We ran HSE06 hybrid DFT on a manganese dopant on a tantalum site in TaSi2 (tantalum disilicide) (P3_112) (substitution level 1/9) and found that its DOS near EF (about ±0.4 eV) is 0.215 states/eV per atom. When an antimony dopant on a tin site in ordered Sn0.25Ge0.75 (I-42d) (substitution level 1/8) is calculated with HSE06 hybrid DFT, the DOS near EF (about ±0.4 eV) is 0.137 states/eV per atom. When Ti3Cu2AgAl9 (R3) is calculated with DFT (PBEsol), the DOS near EF (about ±0.4 eV) is 0.594 states/eV per atom and the alloy formation enthalpy from the P3m1 parent compounds TiCuAl3 and TiAgAl3 is 3.960 meV per atom. We ran DFT (PBEsol) on a zinc dopant on an aluminum site in NbRu3Al2 (P4/mmm) (substitution level 1/8) and found that its DOS near EF (about ±0.4 eV) is 0.512 states/eV per atom. We ran optPBE-vdW on VNiPtSi3 (I2_12_12_1) and found that its DOS near EF (about ±0.4 eV) is 0.670 states/eV per atom, its spin polarization near EF is 24.84 % and its largest atomic spin magnetic moment is 0.499 μ_B. We ran r2SCAN meta-GGA on a platinum dopant on a rhodium site (next to 6 Rh and 6 Ru) in Ru7Rh2Ni (P3m1) (16.7% Pt-doped) and found that its DOS near EF (about ±0.4 eV) is 0.993 states/eV per atom. When Co2ZrSi2 (I4/mmm) is calculated with optB88-vdW, the DOS near EF (about ±0.4 eV) is 0.578 states/eV per atom. When an aluminum dopant on an indium site in WIr2In (P4/mmm) (substitution level 1/8) is calculated with HSE06 hybrid DFT, the DOS near EF (about ±0.4 eV) is 0.361 states/eV per atom. When Y8Ge5S (I-4) is calculated with BEEF-vdW, the DOS near EF (about ±0.4 eV) is 0.690 states/eV per atom. We ran optB88-vdW on Ni substituting for Rh (12-fold site) in LaSc2Rh9 (C2/m) (1 in 27) and found that its DOS near EF (about ±0.4 eV) is 0.996 states/eV per atom. When a zirconium dopant on a hafnium site in HfTaN2 (P-3m1) (substitution level 1/9) is calculated with AM05, the DOS near EF (about ±0.4 eV) is 0.415 states/eV per atom. We ran HISS on Rh2ZnB (P2_1/m) and found that its DOS near EF (about ±0.4 eV) is 0.222 states/eV per atom. When a neutral carbon self-interstitial in Si6CGe5 (Pm) (periodic cell with 24 atoms) is calculated with N12 (remark: doubtful: the average over energy may be far from the value at the Fermi level itself, and can even change the other way), the DOS near EF (about ±0.4 eV) is 0.098 states/eV per atom. When a cadmium dopant on a ruthenium site in rutile ruthenium(IV) oxide (6.25% Cd-doped) is calculated with HSE06 hybrid DFT, the DOS near EF (about ±0.4 eV) is 0.280 states/eV per atom. When Ti4P3 (I-43d) is calculated with OFR2, the DOS near EF (about ±0.4 eV) is 0.697 states/eV per atom. We ran HISS on an iridium dopant on a platinum site (next to 3 Hf, 1 In and 8 Pt) in HfPt4In (P2_1/m) (substitution level 1/16) and found that its DOS near EF (about ±0.4 eV) is 0.308 states/eV per atom. When TiIrCo (P6_3/mmc) is calculated with HSE06 hybrid DFT, the DOS near EF (about ±0.4 eV) is 0.370 states/eV per atom. We ran AM05 on a bismuth dopant on a vanadium site in vanadium aluminum carbide MAX phase (substitution level 1/16) and found that its DOS near EF (about ±0.4 eV) is 0.601 states/eV per atom. When neutral chromium on the cobalt site in Nb2Cr3Co (R-3m) (periodic cell with 24 atoms) is calculated with r2SCAN meta-GGA, the DOS near EF (about ±0.4 eV) is 1.210 states/eV per atom. When Mg3PtAl3Ge2 (P-62m) is calculated with DFT-LDA (remark: doubtful), the DOS near EF (about ±0.4 eV) is 0.239 states/eV per atom. When Ti3NbMo2Al4 (P1) is calculated with DFT (PBEsol), the DOS near EF (about ±0.4 eV) is 0.741 states/eV per atom and the alloy formation enthalpy from the C2/m parent compounds Ti2MoAl2 and Nb2MoAl2 is 2.183 meV per atom. When S substituting for N in Zr5Al3N (P63/mcm) (1 in 4) is calculated with HSE06 hybrid DFT, the DOS near EF (about ±0.4 eV) is 0.487 states/eV per atom. We ran rVV10 on Pt3SSe3Te2 (Cm) and found that its DOS near EF (about ±0.4 eV) is 0.302 states/eV per atom. When an aluminum dopant on a platinum site (next to 4 Mg and 8 Pt) in MgPt6Ga (P4/mmm) (substitution level 1/24) is calculated with HSE06 hybrid DFT, the DOS near EF (about ±0.4 eV) is 0.484 states/eV per atom. When D03 trimanganese silicide is calculated with DFT-LDA, the DOS near EF (about ±0.4 eV) is 1.088 states/eV per atom, the spin polarization near EF is 48.81 % and the largest atomic spin magnetic moment is 1.955 μ_B. As measured, it has an ordered moment of 0.2 μB (Heusler type, for Mn, Mn II site, approximate). When a neutral Ir-on-Zn antisite in SrIrZnO5 (C2/c) (32-atom cell) is calculated with r2SCAN meta-GGA (remark: doubtful), the DOS near EF (about ±0.4 eV) is 0.329 states/eV per atom, the spin polarization near EF is -40.95 %, the total spin magnetic moment of the cell is 7.012 μ_B and the largest atomic spin magnetic moment is 0.977 μ_B. We ran DFT (PBEsol) on an oxygen dopant on a nitrogen site (next to 2 Ti and 4 Zr) in ordered Zr0.75Ti0.25N (C2/m) (25% O-doped) and found that its DOS near EF (about ±0.4 eV) is 0.390 states/eV per atom. We ran DFT (PBEsol) on ordered Ba0.5Sr0.25Ca0.25 (P4mm) and found that its DOS near EF (about ±0.4 eV) is 1.386 states/eV per atom. When a neutral H vacancy in Pd3TlH (Pm-3m) (40-atom cell) is calculated with vdW-DF-C09, the DOS near EF (about ±0.4 eV) is 0.292 states/eV per atom. When PtNi2Cu3Al6 (P4mm) is calculated with HSE06 hybrid DFT, the DOS near EF (about ±0.4 eV) is 0.192 states/eV per atom. When Bi substituting for Se (site 2 of 6) in HfPt3Se6Te2 (P3m1) (1 in 18) is calculated with r²SCAN+rVV10, the DOS near EF (about ±0.4 eV) is 0.276 states/eV per atom. We ran r2SCAN meta-GGA on a neutral aluminum self-interstitial in Nb3Mo3Al2C4 (P3m1) (periodic cell with 48 atoms) (remark: doubtful: the cells may differ in a second way, such as a distortion that only some of them made, so their differences needn't come from the stated change) and found that its DOS near EF (about ±0.4 eV) is 0.505 states/eV per atom.